| Formula | Space group | Case | Method | Remark | Result |
|---|---|---|---|---|---|
| NaLiCa2SbP | Pm, #6 | - | HSE06 | - | max. Γ phonon freq. (computed cell) 340.5 cm⁻¹ |
| KNaIn2I2Br2 | P2/m, #10 | - | r²SCAN | doubtful | average electron effective mass 0.44 mₑ |
| YGa2Ge2 | P-3m1, #164 | - | MS2 | - | electronic DOS in a window of about ±0.2 eV centered on the Fermi energy 0.279 states/eV per atom |
| CaAg2Au3 | R3m | - | PET-OMAD-S (machine-learned potential) | - | Voigt–Reuss–Hill shear modulus 35.34 GPa; E_VRH 95.15 GPa; max. Γ phonon freq. (computed cell) 235.3 cm⁻¹; formation energy referenced to the F-43m phases of CaAu5 and CaAg5 -51.88 meV atom⁻¹; Poisson's ratio (Voigt–Reuss–Hill average) 0.346; polycrystalline longitudinal sound velocity 3.510 km/s |
| zinc-blende GaBi | F-43m | - | r²SCAN | - | electronic DOS in a window of about ±0.4 eV centered on the Fermi energy 0.083 states/eV per atom; max. Γ phonon freq. (computed cell) 189.5 cm⁻¹ |
| Sc4PN3 | Pm-3m | - | HISS | doubtful: the gap is so narrow that the bands may be inverted | average electron effective mass 0.11 mₑ |
| ordered Fe2Sb0.5As0.5 | Imma, #74 | - | r²SCAN | - | net spin moment 1.81 μB per atom |
| Zr2Ti3VO2 | Imm2, #44 | under uniaxial strain of -1.2% in the [010] direction | PBEsol | - | electronic DOS in a window of about ±0.2 eV centered on the Fermi energy 0.651 states/eV per atom; E_strain 1.562 meV atom⁻¹; uniaxial stress (tension positive) -2.928 GPa |
| BiInSe2 | R-3m | - | PET-OMAD-S (machine-learned potential) | - | average volume per atom 27.4 A^3/atom |
| MnFe2Co3 | P4/mmm, #123 | - | PBEsol+SOC | - | electronic DOS in a window of about ±0.2 eV centered on the Fermi energy 0.552 states/eV per atom; largest local spin magnetic moment μ_spin 3.016 μ_B; largest orbital moment magnitude on any atom 0.071 μ_B |
| RbLiHgF6 | P312 | - | HSE06 | - | wavenumber of the lowest-lying optical phonon at the Brillouin zone centre (negative if imaginary) -724.8 cm⁻¹ |
| Ba2AuCuP2 | P-6m2, #187 | - | LDA | - | heat of formation -0.86 eV/atom |
| ordered Sc0.6Ga0.4N | C2/m, #12 | same cell size and shape as Sc3In2N5 | PBEsol | - | mean NN distance 2.214 Å; average nearest-neighbor distance at the 6-coordinate Ga site 2.253 Å |
| CdPt5Sb | P4/mmm, #123 | - | PBEsol | - | wavenumber of the lowest-lying optical phonon at the Brillouin zone centre (negative if imaginary) 69.02 cm⁻¹ |
| FrRbAg2Te2 | P-3m1 | at 1.5 GPa | HSE06 | - | a-axis lattice constant 4.795 Å; c 10.57 Å; theoretical density 6.149 g/cm^3; mean NN distance 3.121 Å; min. Fr–1NN distance 3.936 Å; first-shell Fr bond distance (max.) 3.940 Å |
| LaSc2O4I | P4/mmm, #123 | - | MACE-MPA-0 (machine-learned potential) | - | heat of formation -3.21 eV/atom |